DFT results

amorphous Ta2O5 with 4.7 OH per nm², reaction O-H* + MoF6 → O-MoF5* + HF, 1.27 nm² cell by optB88-vdW//r²SCAN+rVV10 (remark: r2SCAN+rVV10 missed its lab check on barriers; a lower path may exist; a proton moves first, over the path's highest saddle; one patch of a glass that a learned potential made; the slab has a lower form) → transition-state energy of a proton's move on adsorption (relative to the separated reactants) -0.72 eV